crystal, symmetry, theory, "near-Fermi-level density of states (DOS, window half-width ≈ 0.2 eV) [states/eV per atom]", mean Fermi speed [10⁵ m/s]
GeSn, P-3m1, PBEsol, 0.239, 4.440